First-principles data

crystal; symmetry; method; result
Cu2Zn7Ga2; C2/m; r2SCAN; "main component V_zz of the EFG tensor at Cu -0.83 ×10²¹ V/m²; copper electric field gradient (EFG) asymmetry parameter 0.17; absolute value of eQV_zz/h at the copper nucleus 4.43 MHz; position of the highest-frequency peak in the copper NQR spectrum 2.23 MHz; main component V_zz of the EFG tensor at Ga -3.89 ×10²¹ V/m²; gallium electric field gradient (EFG) asymmetry parameter 0.91"
Cu2AgZn2; C2/m; r2SCAN; "main component V_zz of the EFG tensor at Zn 1.01 ×10²¹ V/m²; zinc electric field gradient (EFG) asymmetry parameter 0.80; absolute value of eQV_zz/h at the zinc nucleus 2.97 MHz; position of the highest-frequency peak in the zinc NQR spectrum 0.812 MHz"
BaSr3I8; R-3m; r2SCAN+rVV10; "main component V_zz of the EFG tensor at Ba 3.80 ×10²¹ V/m²; barium electric field gradient (EFG) asymmetry parameter 0.00; absolute value of eQV_zz/h at the barium nucleus 21.7 MHz; position of the highest-frequency peak in the barium NQR spectrum 10.8 MHz; main component V_zz of the EFG tensor at Sr 1.77 ×10²¹ V/m²; strontium electric field gradient (EFG) asymmetry parameter 0.33"
Mg3Au4Al4; Immm; r2SCAN; "main component V_zz of the EFG tensor at Al -1.04 ×10²¹ V/m²; aluminum electric field gradient (EFG) asymmetry parameter 0.65; absolute value of eQV_zz/h at the aluminum nucleus 3.69 MHz; position of the highest-frequency peak in the aluminum NQR spectrum 1.04 MHz"
MnScInTe3; Cmcm; r2SCAN+rVV10; "main component V_zz of the EFG tensor at Mn -1.89 ×10²¹ V/m²; manganese electric field gradient (EFG) asymmetry parameter 0.44; absolute value of eQV_zz/h at the manganese nucleus 15.0 MHz; position of the highest-frequency peak in the manganese NQR spectrum 4.36 MHz; main component V_zz of the EFG tensor at Sc 1.44 ×10²¹ V/m²; scandium electric field gradient (EFG) asymmetry parameter 0.27"
Ba2FeUO6; Fm-3m; r2SCAN+U; "main component V_zz of the EFG tensor at Ba 0.00 ×10²¹ V/m²; main component V_zz of the EFG tensor at Fe 0.00 ×10²¹ V/m²; main component V_zz of the EFG tensor at U 0.00 ×10²¹ V/m²; main component V_zz of the EFG tensor at O 2.34 ×10²¹ V/m²; oxygen electric field gradient (EFG) asymmetry parameter 0.00; absolute value of eQV_zz/h at the oxygen nucleus 1.45 MHz"
ZnGa2Br8; C2/m; r2SCAN+rVV10; "main component V_zz of the EFG tensor at Zn 3.08 ×10²¹ V/m²; zinc electric field gradient (EFG) asymmetry parameter 0.02; absolute value of eQV_zz/h at the zinc nucleus 9.09 MHz; position of the highest-frequency peak in the zinc NQR spectrum 2.73 MHz; main component V_zz of the EFG tensor at Ga -3.92 ×10²¹ V/m²; gallium electric field gradient (EFG) asymmetry parameter 0.93"
Cs3Ag2BaBr9; P-3m1; r2SCAN+rVV10; "main component V_zz of the EFG tensor at Ag -0.34 ×10²¹ V/m²; silver electric field gradient (EFG) asymmetry parameter 0.00; main component V_zz of the EFG tensor at Ba -6.60 ×10²¹ V/m²; barium electric field gradient (EFG) asymmetry parameter 0.00; absolute value of eQV_zz/h at the barium nucleus 37.7 MHz; position of the highest-frequency peak in the barium NQR spectrum 18.8 MHz"
Ba2NiTeO6; R-3m; r2SCAN+U; "main component V_zz of the EFG tensor at Ni 0.47 ×10²¹ V/m²; nickel electric field gradient (EFG) asymmetry parameter 0.00; absolute value of eQV_zz/h at the nickel nucleus 1.86 MHz; position of the highest-frequency peak in the nickel NQR spectrum 0.928 MHz"
FeGeOSe; Pca21; r2SCAN; "main component V_zz of the EFG tensor at O -8.20 ×10²¹ V/m²; oxygen electric field gradient (EFG) asymmetry parameter 0.81; absolute value of eQV_zz/h at the oxygen nucleus 5.07 MHz; position of the highest-frequency peak in the oxygen NQR spectrum 1.39 MHz; main component V_zz of the EFG tensor at Se 9.51 ×10²¹ V/m²; selenium electric field gradient (EFG) asymmetry parameter 0.25"
Rb3U3Ge2O13; P-62c; r2SCAN+U; "main component V_zz of the EFG tensor at Rb -2.77 ×10²¹ V/m²; rubidium electric field gradient (EFG) asymmetry parameter 0.91; absolute value of eQV_zz/h at the rubidium nucleus 8.96 MHz; position of the highest-frequency peak in the rubidium NQR spectrum 5.05 MHz; main component V_zz of the EFG tensor at Ge 5.86 ×10²¹ V/m²; germanium electric field gradient (EFG) asymmetry parameter 0.00"
Mg4AgAu; C2/m; r2SCAN; "main component V_zz of the EFG tensor at Ag -2.11 ×10²¹ V/m²; silver electric field gradient (EFG) asymmetry parameter 0.36"
Na2InGa3I6; C2/m; r2SCAN+rVV10; "main component V_zz of the EFG tensor at Na -0.171 ×10²¹ V/m²; sodium electric field gradient (EFG) asymmetry parameter 0.08; absolute value of eQV_zz/h at the sodium nucleus 0.430 MHz; position of the highest-frequency peak in the sodium NQR spectrum 0.215 MHz; main component V_zz of the EFG tensor at In 1.94 ×10²¹ V/m²; indium electric field gradient (EFG) asymmetry parameter 0.52"
La5In; P-62m; r2SCAN; "main component V_zz of the EFG tensor at In -2.22 ×10²¹ V/m²; indium electric field gradient (EFG) asymmetry parameter 0.00; absolute value of eQV_zz/h at the indium nucleus 41.5 MHz; position of the highest-frequency peak in the indium NQR spectrum 6.92 MHz"
C13H17Cl2NO; P21; r2SCAN+rVV10; "main component V_zz of the EFG tensor at O -17.4 ×10²¹ V/m²; oxygen electric field gradient (EFG) asymmetry parameter 0.29; absolute value of eQV_zz/h at the oxygen nucleus 10.8 MHz; position of the highest-frequency peak in the oxygen NQR spectrum 3.18 MHz; main component V_zz of the EFG tensor at N 2.69 ×10²¹ V/m²; nitrogen electric field gradient (EFG) asymmetry parameter 0.88"
CePt3B; P4mm; r2SCAN; "main component V_zz of the EFG tensor at B -0.60 ×10²¹ V/m²; boron electric field gradient (EFG) asymmetry parameter 0.00; absolute value of eQV_zz/h at the boron nucleus 0.588 MHz; position of the highest-frequency peak in the boron NQR spectrum 0.294 MHz"
Cs2CuI2Cl4; I4/mmm; r2SCAN+rVV10; "main component V_zz of the EFG tensor at Cs 2.73 ×10²¹ V/m²; cesium electric field gradient (EFG) asymmetry parameter 0.00; absolute value of eQV_zz/h at the cesium nucleus 0.226 MHz; position of the highest-frequency peak in the cesium NQR spectrum 0.049 MHz; main component V_zz of the EFG tensor at Cu -1.06 ×10²¹ V/m²; copper electric field gradient (EFG) asymmetry parameter 0.00"
LaYC; P3m1; r2SCAN+rVV10; "main component V_zz of the EFG tensor at C 0.58 ×10²¹ V/m²; carbon electric field gradient (EFG) asymmetry parameter 0.00"
CrIr2Zn2; I4/mmm; r2SCAN; "main component V_zz of the EFG tensor at Cr 2.19 ×10²¹ V/m²; chromium electric field gradient (EFG) asymmetry parameter 0.08; absolute value of eQV_zz/h at the chromium nucleus 7.95 MHz; position of the highest-frequency peak in the chromium NQR spectrum 3.98 MHz; main component V_zz of the EFG tensor at Zn -0.51 ×10²¹ V/m²; zinc electric field gradient (EFG) asymmetry parameter 0.14"
Ca3Ag2Ge2; Pbcm; r2SCAN; "main component V_zz of the EFG tensor at Ag 19.4 ×10²¹ V/m²; silver electric field gradient (EFG) asymmetry parameter 0.26"
Ag3CuRh2O6; C2/m; r2SCAN+U; "main component V_zz of the EFG tensor at Cu 9.20 ×10²¹ V/m²; copper electric field gradient (EFG) asymmetry parameter 0.10; absolute value of eQV_zz/h at the copper nucleus 48.9 MHz; position of the highest-frequency peak in the copper NQR spectrum 24.5 MHz; main component V_zz of the EFG tensor at Rh -0.49 ×10²¹ V/m²; rhodium electric field gradient (EFG) asymmetry parameter 0.76"
Ti6FeGa2; P-62m; r2SCAN; "main component V_zz of the EFG tensor at Fe 8.68 ×10²¹ V/m²; iron electric field gradient (EFG) asymmetry parameter 0.00; main component V_zz of the EFG tensor at Ga 9.76 ×10²¹ V/m²; gallium electric field gradient (EFG) asymmetry parameter 0.00; absolute value of eQV_zz/h at the gallium nucleus 40.4 MHz; position of the highest-frequency peak in the gallium NQR spectrum 20.2 MHz"
CoPt7; Fm-3m; r2SCAN; main component V_zz of the EFG tensor at Co 0.00 ×10²¹ V/m²
CmPdCuSi2; I-4m2; r2SCAN; "main component V_zz of the EFG tensor at Pd -1.63 ×10²¹ V/m²; palladium electric field gradient (EFG) asymmetry parameter 0.07; absolute value of eQV_zz/h at the palladium nucleus 26.0 MHz; position of the highest-frequency peak in the palladium NQR spectrum 7.80 MHz; main component V_zz of the EFG tensor at Cu -0.15 ×10²¹ V/m²; copper electric field gradient (EFG) asymmetry parameter 0.26"